Simulation summary

When KMgAsO4 [Pna21] is calculated with r2SCAN, the volume is 15.9 Å³/atom.
When Ba4Ga3Si [Pmm2] is calculated with r2SCAN, the volume is 34.8 Å³/atom.